According to LAK on r2SCAN geometries, an O atom (bonded to 1 In, 1 Ga and 1 Zn at 1.85 to 2.19 Å) in a-InGaZnO (In:Ga:Zn = 3:1:2) (sample 7, generated by quenching, no defect introduced) (remark: such values missed their lab check; a learned potential made the glass) has a ¹⁷O NMR quadrupolar coupling parameter C_Q of 4.14 MHz. According to r2SCAN meta-GGA, an O atom (bonded to 1 Ga and 2 Zn; 2.40 Å from the defect) at interstitial H (charge -1; as a hydroxyl; nearest metals Zn at 2.4 Å, Zn at 2.4 Å, Ga at 2.5 Å, Zn at 2.6 Å and Ga at 2.8 Å) in amorphous In-Ga-Zn oxide (In:Ga:Zn = 4:2:3) (remark: such values missed their lab check; a learned potential made the glass; it may ionize in a larger cell; metals trap two of the electrons, and in HSE06 such forms are almost never as stable as charge +1) has a ¹⁷O NMR quadrupolar coupling parameter C_Q of 5.84 MHz and an electric field gradient asymmetry parameter of 0.42. At the HSE06 on r2SCAN geometries level, an O atom (bonded to 2 In and 2 Zn at 1.90 to 2.21 Å) in amorphous In-Zn-O with In:Zn = 1:1 (sample 1, generated by quenching, no defect introduced) (remark: such values missed their lab check; a learned potential made the glass) shows a ¹⁷O NMR quadrupolar coupling parameter C_Q of 2.97 MHz. According to r2SCAN with semicore states, an O atom (bonded to 2 In and 1 Ga at 1.89 to 2.19 Å) in amorphous InGaZnO4 cooled from the melt at 270 K/ps (sample 4, generated by quenching, no defect introduced) (remark: such values missed their lab check; a learned potential made the glass) has a ¹⁷O NMR quadrupolar coupling parameter C_Q of 4.85 MHz.